Simulation summary

Formula  Space group  System  Functional  Remark  Result
orthorhombic B$_{5}$P$_{2}$As$_{2}$Sb  Imm2  $\mathrm{C_{B}}$ (next to 2 As and 2 Sb), 1 out of 25  DFT (LDA)  doubtful: it includes the strain energy of another functional's geometry  substitution energy E$_{sub}$ 2.51 eV
CaLaPdAu  -  (110) surface slab, thickness ≈ 10 Å, Cu substituted for the outermost Au  DFT (r2SCAN)  -  vacuum work function 2.60 eV